Ca2Zn(PO4)2·2H2O (space group P-1, #2) by r²SCAN → mean electron mass 0.49 m_e
Sr2CuO3 (space group Immm) by r²SCAN → mean electron mass 1.80 m_e
CaSrRb2Br6 (space group P21/c, #14) by r²SCAN+rVV10 → mean electron mass 0.36 m_e
Li4CrW2SbO12 (space group P1) by r²SCAN+U → mean electron mass 0.85 m_e
OsInBa2O6 (space group Fm-3m, #225) by r²SCAN → mean electron mass 2.50 m_e
Co2AgRb3Cl8 (space group P-3m1, #164) by r²SCAN+U+rVV10 → mean electron mass 9.40 m_e
AlCoLi2O4 (space group C2/m, #12) by r²SCAN+U → mean electron mass 2.00 m_e
Sr5Ru2N7 (space group P-1) by r²SCAN → mean electron mass 3.80 m_e